Pd2Zn5 intermetallic (P4/mbm), (100) slab, 4.4-Å-thick slab / MACE-MPA-0 (machine-learned potential) / surface energy: 0.98 J m⁻²
rubidium potassium platinum telluride (RbKPtTe2) (Imm2), neutral Rb monovacancy, 40-atom supercell / r2SCAN meta-GGA / mean radial shift ⟨Δr⟩ of the defect's first neighbours (negative if inward): -0.042 Å / max. displacement of host atoms: 0.349 Å
La2Rh2Zn intermetallic, thin film exposing the (001) face, thickness t ≈ 12 Å (ordered-cell indices) / GGA-PBEsol / work function: 3.57 eV
barium tin germanide (Ba2SnGe) (P2_1/m), neutral Ba monovacancy (next to 8 Ba, 3 Ge and 4 Sn), pure-element reservoirs, 32-atom supercell / HSE06 hybrid DFT (remark: doubtful: it includes the strain energy of another functional's geometry) / defect formation enthalpy ΔHf: 2.26 eV
cesium manganese vanadium chloride (CsMnVCl6) (P312), neutral vanadium self-interstitial, pure-element reservoirs, 27-atom supercell / GGA-PBEsol / defect formation enthalpy ΔHf: 1.25 eV
silver mercury indium sulfide (AgHg2InS4) (Cm), Cu substitutional on Hg (site 1 of 2), 1 in every 8 substituted / PET-OMat-S (machine-learned potential) / ΔE_sub: 0.03 eV
Nb3Ir (Pm-3n), Ge substituting for Nb, 1 in 24 / r2SCAN meta-GGA / mean density of states in a window of roughly ±0.4 eV centred on EF: 0.661 states/eV per atom
stannite-type copper cobalt germanium sulfide, Ag substitutional on Cu, 1 in every 8 substituted / HSE06 hybrid DFT (remark: not the ground state) / calculated widest gap in the density of states around EF: 1.579 eV / calculated gap between the highest occupied and lowest unoccupied levels: 1.579 eV / total spin moment ms of the cell: 12 μB / largest single-site spin moment (m_max): 2.573 μB